## Ir9(NH3)2(AsS)9 [P2_1]
HSE results
computed band gap: 1.56 eV

## Hg9Cd11Te4S16 [P-4]
HSE results
computed band gap: 0.98 eV

## Mg3Hf4ZrN8 [P-4m2]
revTPSS results
computed band gap: 0.00 eV

## Ca5Si2N6 [C2/m]
HSE results
computed band gap: 3.45 eV